Simulation summary

Formula  Symmetry  Case  Functional  CBM depth below vacuum [eV]  experimental value
anglesite (PbSO4)  Pnma  (210) surface, ending in O over O and PbSO2, from the bulk band edges  r2SCAN  3.10  -
F6MnSnV  P-31c, no. 163  (10-12)-oriented surface, outermost layer 2 F, subsurface 2 F and MnV, from the bulk band edges  HSE06  1.97  -
AuI  P4_2/ncm, no. 138  (001)-oriented surface, outermost layer I, subsurface 2 Au, from the bulk band edges  r²SCAN+rVV10  3.39  -
Al2Se3  Cc, no. 9  (010)-oriented surface, outermost layer AlSe3, subsurface Al, from the bulk band edges  r2SCAN  3.99  -
Ag2HgSSnTe3  Cm, no. 8  (11-1)-oriented surface, outermost layer Ag, subsurface Te, from the bulk band edges  HSE06  5.01  -
HgAs2  P-3m1  (0001) surface, ending in Hg over As, from the bulk band edges  HSE06  4.32  -
Na5MnO4  Pmn21  (100) surface, ending in Na over Na and O, from the bulk band edges  r²SCAN+U  1.46  -
Br2Cs2MnO6V2  Cmm2, no. 35  (010)-oriented surface, outermost layer MnBr2, subsurface O, from the bulk band edges  r²SCAN+U  5.06  -
chalcopyrite In0.5Ga0.5P  I-42d, no. 122  (001)-oriented surface, outermost layer half a plane of InGa, subsurface 2 P, from the bulk band edges  r2SCAN  3.05  -
Cs2WS4  Pnma  (100) surface, ending in CsS2 over S, half a plane of W and CsS, from the bulk band edges  r²SCAN+rVV10  3.47  -
O6PbTi2  C2/m, no. 12  (10-1)-oriented surface, outermost layer O, subsurface O and Ti, from the bulk band edges  r2SCAN  6.15  -
OSn  Pmn2_1, no. 31  (130)-oriented surface, outermost layer O (out of OSn), subsurface Sn (out of OSn) and OSn, from the bulk band edges  r²SCAN+rVV10  3.48  OSn (P4/nmm): electron affinity 3.8 eV (printed film about 4 nm thick, UPS)
CuF4Ni  P2_1/c, no. 14  (100)-oriented surface, outermost layer F, subsurface Cu, from the bulk band edges  HSE06  3.91  -
AsGePZn  I2_12_12_1, no. 24  (110)-oriented surface, outermost layer ZnGeAs2, subsurface ZnGeP2, from the bulk band edges  r2SCAN  4.01  -
CsTl  Fddd, no. 70  (001)-oriented surface, outermost layer Cs, subsurface Cs and 2 Tl, from the bulk band edges  HSE06  1.42  -
MoSe6W2  P3m1, no. 156  (0001)-oriented surface, outermost layer Se, subsurface Mo, Se and Se, from the bulk band edges  r²SCAN+rVV10  4.04  -
BPSi2  I-42d, no. 122  (101)-oriented surface, outermost layer P, subsurface Si, from the bulk band edges  r2SCAN  4.97  -
O7SeTe2  Pmn2_1, no. 31  (100)-oriented surface, outermost layer O (out of TeO), subsurface Te (out of TeO), O, SeO3, O, TeO, TeO and O, from the bulk band edges  r²SCAN+rVV10  3.43  -
GdP5  P2_1/m, no. 11  (010)-oriented surface, outermost layer GdP, subsurface P, from the bulk band edges  HSE06  3.96  -
Ag3FeF8  P1  (010) surface, ending in F over AgF, from the bulk band edges  r2SCAN  6.99  -
alpha-NaFeO2  R-3m  (10-17) surface, ending in half a plane of Na over O, from the bulk band edges  r²SCAN+U  2.10  -
CaMnSn  P4/nmm, no. 129  (001)-oriented surface, outermost layer Ca, subsurface Sn, from the bulk band edges  HSE06  2.26  -
thiospinel Cr2MgS4  -  (100)-oriented surface, outermost layer half a plane of Mg, subsurface 2 S, from the bulk band edges  r2SCAN  4.37  -
ordered Mg0.5Cd0.5S  P-4m2, no. 115  (001)-oriented surface, outermost layer half a plane of Cd, subsurface S and Mg, from the bulk band edges  HSE06  3.39  -